First-principles data

Task: estimate the non-spin-polarized r2SCAN+rVV10//rev-vdW-DF2 result for NH2NH* → NH2N* + H* on Mo(321) (remark: the same calculation in rev-vdW-DF2 missed its lab check; these minima needn't be the lowest).
Answer: forward activation energy from the local minimum immediately preceding the transition state 0.799 eV and transition-state energy relative to the local minimum just after it on the reaction path 0.996 eV

Task: estimate the ωB97M-V//ωB97X-D3(BJ) result for the gas-phase ion-pair formation e⁻ + GeF2(NH2) → GeF2⁻ + NH2⁺ + e⁻ (remark: not checked against measurements).
Answer: thermodynamic threshold energy at 0 K 11.68 eV

Q: What does r²SCAN give for a suspended (10-10)-oriented film, 1.88 nm in thickness, of ruthenium in P6_3/mmc, No. 194 (16 atomic layers, both surfaces Ru-terminated and cleaved 0.78 Å above the next layer, T = 300 K, transport along [1-210]) (remark: not checked against measurements; magnetic here, unlike the bulk, perhaps spuriously; functionals differ widely on its moments)?
A: The ballistic conductance per width G/W at -0.2 eV relative to the Fermi level is 32.0 G₀/nm, the ballistic conductance per width G/W at -0.1 eV relative to the Fermi level is 32.2 G₀/nm, the ballistic conductance per width G/W at +0.1 eV relative to the Fermi level is 30.7 G₀/nm and the ballistic conductance per width G/W at +0.2 eV relative to the Fermi level is 30.5 G₀/nm.

Q: What does PBEsol ΔSCF on HSE06 geometries give for a Si atom (bonded to 4 C at 1.79 to 1.94 Å; 1.8 Å from the defect's centre; 1.1 Å into the 4H-SiC from the interface) at a C dangling bond (backed by three Si) (charge -1; 1.2 Å into the 4H-SiC from the interface) in a stack of SiO2/4H-SiC(1-100) interface (remark: atoms' shifts narrowly missed their lab check; one small model of the interface; the frozen core made Si's shifts 12% too large in test molecules)?
A: The Si 2p XPS peak shift toward higher binding energy relative to the mean line inside defect-free 4H-SiC is -0.79 eV, the Si 2p initial-state shift with respect to the average binding energy in the interior of the 4H-SiC without the defect is -0.88 eV and the final-state term of ΔBE(Si 2p) vs. avg. BE inside defect-free 4H-SiC is 0.09 eV.

Task: estimate the DD-r2SCAN result for Cr on Si's site in zinc-blende SiGe in F-43m (an ordered alloy, net spin 2 μB at charge 0 and 3 μB at charge -1) (remark: may be a broken-symmetry spin state; from an extrapolated curve; such barriers missed their lab check, and real ones can be far lower).
Answer: classical activation energy for electron capture at charge 0, from the CC diagram 0.23 eV and classical hole-capture energy barrier from the crossing of the configuration-coordinate curves, initial charge -1 0.76 eV

Task: estimate the LDA result for a CaTiO3-based perovskite alloy with 1 Nb on the Ti sublattice and 1 N on the O sublattice per 8 formula units (lowest-energy config. found, stress = 0, SG P1, pseudocubic a ≤ b ≤ c) (remark: the same calculation in PBEsol on the r2SCAN+rVV10 structure missed its lab check).
Answer: a-axis high-frequency permittivity ε∞ 6.29, ε∞ along b 6.32 and optical permittivity ε∞ along c 6.75

Task: estimate the ωB97M-V//ωB97X-D3(BJ) result for the gas-phase dissociation MoF5(NHMe) → MoF5 + NHMe (remark: not checked against measurements).
Answer: dissociation energy at 0 K 1.98 eV

Q: What does r2SCAN-D4//ωB97X-D3(BJ) give for the gas-phase ion-pair formation e⁻ + InCl(NMe3) → In(NMe3)⁺ + Cl⁻ + e⁻ (remark: not checked against measurements)?
A: The thermodynamic threshold energy at 0 K is 5.89 eV.

Q: What does r²SCAN give for a Ga atom (with a share of the trapped electrons; neighbours O at 1.84, 1.85 and 1.89 Å; nearest metal Ga at 2.87 Å; 1.67 Å from the defect) at an O vacancy (charge 0; the missing O was bonded to 2 Ga and 1 Zn; nearest metals Ga at 1.6 Å, Ga at 1.7 Å, Zn at 1.8 Å, Ga at 3.7 Å and Zn at 3.9 Å) in amorphous multicomponent oxide with In, Ga and Zn cations in a mole ratio of 1:3:2 (remark: not checked against measurements; a learned potential made the glass; with the core hole its sign may differ)?
A: The ΔEB(Ga 1s, initial state) with respect to the pristine-film Ga average is 0.20 eV and the initial-state Ga 1s core-level binding energy shift relative to the same atom in the defect-free structure is 0.45 eV.

Q: What does HSE give for Al on B's site in cubic BAs in F-43m?
A: The only stable charge state is 0.00 e.

Q: What does LAK on r2SCAN geometries give for a Ga atom (neighbours O at 1.87, 1.87, 1.88 and 1.93 Å; nearest metal Ga at 3.05 Å; 4.06 Å from the defect) at an O vacancy (charge +1; the missing O was bonded to 1 In and 2 Ga; nearest metals Ga at 1.7 Å, In at 2.0 Å, Ga at 2.4 Å, Zn at 2.7 Å and Ga at 3.6 Å) in amorphous multicomponent oxide with In, Ga and Zn cations in a mole ratio of 1:2:1 (remark: not checked against measurements; a learned potential made the glass; the isotropic part lacks core polarization; this form is never the stable one in HSE06)?
A: The ⁶⁹Ga isotropic hyperfine coupling constant is 56.2 MHz, the smallest-magnitude principal component of the ⁶⁹Ga HFC tensor is 53.9 MHz, the principal ⁶⁹Ga HFCC (middle in magnitude) is 54.1 MHz and the largest-magnitude principal value of the ⁶⁹Ga hyperfine tensor is 60.6 MHz.

Task: estimate the r2SCAN+rVV10 result for a rearranged form of hydroxylated hexagonal La2O3(0001), with OH, after replacing 2.5 OH per nm² by Cl (1.20 nm² cell) (remark: from a provisional projection).
Answer: mean ICOHP in the starting surface of the lanthanum–oxygen back bonds that remain intact, surface La subsequently bonded to 1 added Cl -3.00 eV and back-bond strength as mean ICOHP after modification, intact La–O bonds of surface La bonded to 1 added Cl -3.10 eV

Task: estimate the r2SCAN+rVV10 result for the reaction 1/2 S2(g) → S(surface) on Al(110) + 17.8 S/nm² (adsorbed on the bare surface) (periodic surface cell, 0.90 nm² in area) (remark: this method missed its lab check; a rebuilt layer, which a real surface needn't reach).
Answer: mean reaction energy between zero coverage and this coverage -2.65 eV and ΔEr averaged over the coverage interval starting at 13.3 nm⁻² and ending at this coverage -2.51 eV

Q: What does DD-r2SCAN give for a Tc-for-Ga substitution in monoclinic InGaZnO4 (IGZO) in P2/m (cation-ordered structure, total magnetic moment 2 μB for q = +2 and 3 μB for q = +1) (remark: such values missed their lab check)?
A: The reorganization energy in charge state +2, from the optimized geometry of charge state +1 is 1.41 eV, the Huang–Rhys factor on the q = +2 potential energy surface, starting from the q = +1 structure is 37, the effective phonon energy ħΩ in charge state +2, along the +2/+1 configuration coordinate is 35 meV, the reorganization energy in charge state +1, from the optimized geometry of charge state +2 is 1.48 eV, the Huang–Rhys factor on the q = +1 potential energy surface, starting from the q = +2 structure is 39 and the effective phonon energy ħΩ in charge state +1, along the +2/+1 configuration coordinate is 34 meV.

Task: estimate the GGA-PBEsol result for O_N in an amorphous-HfO2 stack between TiN(001) electrodes carrying 5.2×10¹⁴ additional O per cm² (in the electrode, 4.3 Å from interface 1, coordinated by 6 Ti, 8.6×10¹³ cm⁻²) (remark: one site in one model; only its sign was checked against measurements).
Answer: change in the barrier to electrons at the gate electrode (positive when the effective work function goes up) -0.02 eV

Task: estimate the r2SCAN+rVV10 result for t-phase Hf0.5Zr0.5O2 (P42/nmc) with 6.25% Al (cation-site basis) and 1.56% compensating O vacancies (O-site basis) (εxx = εyy = +1% referred to the polar phase's (001) plane, this phase's own lowest-energy orientation, one SQS realization, Hf15Zr15Al2O63) (remark: the tetragonal cell is distorted, and is tetragonal only on average).
Answer: ⟨Z*⟩ of Al 3.27 e, ⟨Z*⟩ of Hf 5.10 e, ⟨Z*⟩ of Zr 5.26 e and ⟨Z*⟩ of O -2.57 e

Q: What does PBEsol ΔSCF on r2SCAN+rVV10 geometries give for a C atom (in C5H5; bonded to H and 2 C, and to Si of the surface) of reacted MgCp2 (split into C5H5Mg (on O) and C5H5 (on Si)) on dried amorphous SiO2 substrate with exposed, strained silicon sites and 1.4 × 10¹⁴ free OH groups per cm² (adsorbate coverage of 0.69 per nm²) (remark: not checked against measurements; one small patch, and a learned potential made the glass; the surface is metastable, as it has a lower form; other products may be lower)?
A: The C 1s core-level shift with respect to C bound to H, 2 C and Mg in gas-phase magnesocene is 0.33 eV.

Task: estimate the LAK with a full core hole on r2SCAN geometries result for an O atom (neighbours Ga at 1.83 Å (which has 4 O), Ga at 1.87 Å (4 O), In at 2.09 Å (5 O)) in amorphous In-Ga oxide (In:Ga = 1:1) (defect-free, quenched sample 3, 1 eV broadening, energy scale calibrated to ZnO's measured peak) (remark: not checked against measurements; a learned potential made the glass).
Answer: O K-edge absorption cross section at the 1st of 3 peaks 1.14 Mb, oxygen K-edge photoabsorption cross section at peak 2 of 3 1.29 Mb and photoabsorption cross-section σ at the 3rd of 3 O K-edge peaks 0.34 Mb

Q: What does r2SCAN+rVV10//rev-vdW-DF2 give for Cl atom adsorbed on Rh(111) at a N precoverage of 6.0 nm⁻² (slab area 1.01 × 10⁻¹⁴ cm² per cell) (remark: the same calculation in rev-vdW-DF2 missed its lab check on clean surfaces; the layer has a lower arrangement that the search missed; the slab's lower magnetic state isn't used)?
A: The energy of adsorption (negative = exothermic) is -3.27 eV and the shift in adsorption energy vs. the clean surface (positive if weaker) is 0.54 eV.

Task: estimate the r2SCAN+rVV10 result for the reaction CH3O3S* → CH3O2S* + O* at a full inhibitor layer of methanesulfonic acid (bound by MeSO3H → CH3SO3* + ½ H2; 5.4 per nm²) on clean copper (111) surface (1.48 nm² of surface per supercell) (remark: this method missed its lab check on layers' densities and losses; other bonds change too; the initial surface has a lower form).
Answer: barrier height 1.67 eV

Task: estimate the RPBE result for Mo_4/TiN(111)-Ti (clean surface, Ti-terminated) (non-reacted adsorption configuration) (remark: the same calculation in r2SCAN+rVV10 missed its lab check; the program warned about an electronic state; the slab's magnetism may be an artefact).
Answer: energy of the heaped or upright form less the flat-lying form 1.16 eV

Task: estimate the optB88-vdW//r2SCAN+rVV10 result for the reaction butanal → butanal* (bound by its C and its O) on monoclinic ZrO2(-111), hydroxylated (4.5 bridging OH per nm²) (1.33 nm² of surface per supercell) (remark: r2SCAN+rVV10 missed its lab check on barriers).
Answer: saddle-point energy relative to the isolated reactants -1.12 eV

Task: estimate the r2SCAN on HSE06 geometries result for C on Al's site next to a vacancy of Al in α-Al2O3 in R-3c (charge +3, spin 5/2, about C1 symmetry, nucleus: O with 3 Al at 1.89 to 2.00 Å, with the most spin, mean of 3 alike).
Answer: nuclear quadrupole coupling constant of ¹⁷O -10.6 MHz and integrated spin magnetization in the atom's Voronoi volume 0.719 electrons

Task: estimate the ωB97M-V//r2SCAN+rVV10 result for the reaction [C4H10N]H* + Ru(EtCp)2 → [C4H10N]Ru(EtCp)* + EtCpH (Ru(EtCp)2 = bis(ethylcyclopentadienyl)ruthenium) at a full inhibitor layer of butylamine (bound by BuNH2 → C4H11N*; 1.7 per nm²) on amorphous Si3N4 film surface with NH2 and NH site densities of 4.3 and 4.3 nm⁻², respectively (1.16 nm² of surface per supercell) (remark: not checked against measurements; its edge-sharing tetrahedra may be unusually reactive; one patch of a glass that a learned potential made; other bonds change too; the slab has a lower form).
Answer: reaction energy between isolated reactants and isolated products 1.08 eV